According to r2SCAN+U+rVV10, F$_5$MoN$_2$ (Immm) has a Bader volume averaged over Mo sites of 9.1 Å^3, a Bader volume averaged over N sites of 16.9 Å^3 and a Bader volume averaged over F sites of 15.5 Å^3.
At the r2SCAN level, Ru$_5$Si$_4$Zn (P4/mmm) shows a Bader volume averaged over Ru sites of 15.5 Å^3, a Bader volume averaged over Zn sites of 10.9 Å^3 and a Bader volume averaged over Si sites of 9.3 Å^3.
At the r2SCAN level, La$_3$Ni$_7$Zn$_2$ (R$\bar{3}$m) shows a Bader volume averaged over La sites of 20.0 Å^3, a Bader volume averaged over Ni sites of 14.6 Å^3 and a Bader volume averaged over Zn sites of 13.3 Å^3.
At the r2SCAN level, LaRu$_3$Si$_2$ (P6/mmm) shows a Bader volume averaged over La sites of 20.6 Å^3, a Bader volume averaged over Ru sites of 19.0 Å^3 and a Bader volume averaged over Si sites of 11.2 Å^3.
At the r2SCAN+rVV10 level, N$_2$PtS$_2$ (C2/m) shows a Bader volume averaged over Pt sites of 15.8 Å^3, a Bader volume averaged over N sites of 18.0 Å^3 and a Bader volume averaged over S sites of 23.4 Å^3.
According to r2SCAN, Ag$_6$Al$_4$Y (P$\bar{6}$m2) has a Bader volume averaged over Y sites of 17.7 Å^3, a Bader volume averaged over Ag sites of 22.7 Å^3 and a Bader volume averaged over Al sites of 11.4 Å^3.
According to r2SCAN+rVV10, C$_9$H$_{20}$Cl$_2$N$_2$O$_5$Pt (P$\bar{1}$) has a Bader volume averaged over N sites of 9.5 Å^3, a Bader volume averaged over H sites of 5.5 Å^3, a Bader volume averaged over Pt sites of 13.3 Å^3, a Bader volume averaged over C sites of 7.7 Å^3, a Bader volume averaged over O sites of 15.6 Å^3 and a Bader volume averaged over Cl sites of 31.0 Å^3.
According to r2SCAN, GeP$_4$SiZn$_2$ (I$\bar{4}$) has a Bader volume averaged over Zn sites of 14.3 Å^3, a Bader volume averaged over Ge sites of 16.4 Å^3, a Bader volume averaged over Si sites of 8.8 Å^3 and a Bader volume averaged over P sites of 25.3 Å^3.
At the r2SCAN level, IrTiY (P4/nmm) shows a Bader volume averaged over Y sites of 17.2 Å^3, a Bader volume averaged over Ti sites of 10.7 Å^3 and a Bader volume averaged over Ir sites of 34.8 Å^3.
According to r2SCAN, CoCu (P$\bar{3}$m1) has a Bader volume averaged over Co sites of 11.0 Å^3 and a Bader volume averaged over Cu sites of 11.2 Å^3.
At the r2SCAN+rVV10 level, C13H10N4S (C2/c) shows a Bader volume averaged over C sites of 10.7 Å^3, a Bader volume averaged over H sites of 6.4 Å^3, a Bader volume averaged over N sites of 11.3 Å^3 and a Bader volume averaged over S sites of 31.7 Å^3.
At the r2SCAN level, Au$_2$InPtSr (Imm2) shows a Bader volume averaged over Sr sites of 18.6 Å^3, a Bader volume averaged over Pt sites of 25.4 Å^3, a Bader volume averaged over Au sites of 25.3 Å^3 and a Bader volume averaged over In sites of 19.2 Å^3.
At the r2SCAN level, Cu12As4S13 (I-43m) shows a Bader volume averaged over Cu sites of 13.8 Å^3, a Bader volume averaged over As sites of 19.7 Å^3 and a Bader volume averaged over S sites of 21.4 Å^3.
According to r2SCAN, Ba2CaWO6 (R-3) has a Bader volume averaged over Ba sites of 22.9 Å^3, a Bader volume averaged over Ca sites of 10.9 Å^3, a Bader volume averaged over W sites of 8.4 Å^3 and a Bader volume averaged over O sites of 13.9 Å^3.
At the r2SCAN level, Ca2Pd4CuAs3 (P-4m2) shows a Bader volume averaged over Ca sites of 13.9 Å^3, a Bader volume averaged over Pd sites of 20.1 Å^3, a Bader volume averaged over Cu sites of 14.6 Å^3 and a Bader volume averaged over As sites of 20.6 Å^3.
According to r2SCAN, Na2Cu2ZrS4 (C2/m) has a Bader volume averaged over Na sites of 9.5 Å^3, a Bader volume averaged over Cu sites of 12.4 Å^3, a Bader volume averaged over Zr sites of 12.4 Å^3 and a Bader volume averaged over S sites of 27.5 Å^3.
At the r2SCAN+rVV10 level, TaBr$_5$ (tantalum pentabromide) (C2/m) shows a Bader volume averaged over Ta sites of 12.3 Å^3 and a Bader volume averaged over Br sites of 34.5 Å^3.
According to r2SCAN, Ba$_3$Pd$_4$Sn$_2$ (C2/m) has a Bader volume averaged over Ba sites of 29.3 Å^3, a Bader volume averaged over Pd sites of 28.5 Å^3 and a Bader volume averaged over Sn sites of 29.1 Å^3.
According to r2SCAN+rVV10, AgBr$_3$LiTl (P2$_1$/m) has a Bader volume averaged over Li sites of 4.1 Å^3, a Bader volume averaged over Tl sites of 30.4 Å^3, a Bader volume averaged over Ag sites of 20.3 Å^3 and a Bader volume averaged over Br sites of 36.0 Å^3.
According to r2SCAN, GeIn$_3$Sr$_4$ (Pmm2) has a Bader volume averaged over Sr sites of 23.2 Å^3, a Bader volume averaged over In sites of 46.1 Å^3 and a Bader volume averaged over Ge sites of 43.0 Å^3.
At the r2SCAN level, LaGe (lanthanum monogermanide) (Cmcm) shows a Bader volume averaged over La sites of 25.8 Å^3 and a Bader volume averaged over Ge sites of 28.3 Å^3.
According to r2SCAN, TiRh6Zn5 (Cmmm) has a Bader volume averaged over Ti sites of 8.7 Å^3, a Bader volume averaged over Rh sites of 16.6 Å^3 and a Bader volume averaged over Zn sites of 10.6 Å^3.
According to r2SCAN, Co$_2$Ni$_2$Pt (C2/m) has a Bader volume averaged over Co sites of 10.3 Å^3, a Bader volume averaged over Ni sites of 10.6 Å^3 and a Bader volume averaged over Pt sites of 16.9 Å^3.
According to r2SCAN, NaAu4Ga2 (P21/c) has a Bader volume averaged over Na sites of 8.7 Å^3, a Bader volume averaged over Au sites of 22.8 Å^3 and a Bader volume averaged over Ga sites of 14.1 Å^3.